crystal; space group; system; theory; remark; net μ_spin per cell [μ_B]; largest local magnetic moment (spin contribution) [μ_B]
monoclinic O₈P₂SrTi; C2/c, no. 15; substitutional Si impurity at the P site, 1-in-8 replacement; DFT (r2SCAN); doubtful: the cell isn't fully relaxed; 1; 0.603